Simulation summary

Compound & Symmetry & Case & Functional & Remark & Result \\
\hline
Fe2GeO5 & P2/m & - & HSE06 & - & calculated band gap 2.92 eV \\
RbCuHfS3 & Cmcm & (010) surface & r2SCAN & - & ionization energy 1.66 eV \\
Ag2HfIrO5 & P1, triclinic & - & r2SCAN & the magnetic order is undecided & magnetic moment 0.05 μB per atom \\
GeMo2O7 & P21, monoclinic & - & r2SCAN+rVV10 & the magnetic order is undecided & largest atomic moment 0.09 μB; magnetisation 0.00 T; size of the spin polarisation at Fermi level 1 %; lead of parallel spins over the best other order 0.0 meV per magnetic atom \\
Rb6Co2O7 & P21/c, monoclinic & - & r2SCAN & - & formation energy -1.47 eV per atom \\
Rh2Pd2CdZn3 & P4/mmm, tetragonal & - & r2SCAN & - & bulk modulus 164 GPa \\
CsNi3Ag5 & P4/nmm & - & r2SCAN & - & density 8.13 g/cm³; energy above competing phases 221 meV/atom; cohesive energy 3.00 eV/atom; states at Fermi level 0.57 per eV per atom \\
La3Sn & Pm-3m & - & r2SCAN & the magnetic order is undecided & magnetic moment 0.20 μB per atom \\
La2AlO4 & P-1, triclinic & - & r2SCAN & - & formation energy -3.41 eV per atom \\
FeGa3O6 & C2/c & - & r2SCAN+rVV10 & - & formation energy -2.01 eV per atom \\
CoInIrS4 & Imma & - & r2SCAN+rVV10 & - & largest atomic moment 2.26 μB; magnetisation 0.00 T; lead of parallel spins over the best other order -39 meV per magnetic atom \\
BaYCuO3 & P21/m, monoclinic & - & r2SCAN & - & calculated least direct gap 2.63 eV \\
La6Mg5Ti5O24 (010) & P-1, triclinic & - & r2SCAN & - & surface energy 1.22 J/m² \\
ZnNb2Te4 & Cm, monoclinic & - & the learned potential PET-MAD, at its own relaxed structure and not DFT's & - & volume in a learned potential, at its own relaxed structure 26.37 Å³ per atom; formation energy in a learned potential, at its own relaxed structures -0.485 eV per atom; energy above rivals in a learned potential, at its own relaxed structures 85 meV per atom \\
Na2CdOF2 & I4/mmm, tetragonal & - & r2SCAN+rVV10 & - & bulk modulus 84 GPa \\
ScZrN & P3m1, trigonal & spin-unpolarized & r2SCAN & - & density 5.14 g/cm³; cohesive energy 6.12 eV/atom; states at Fermi level 0.906 per eV per atom \\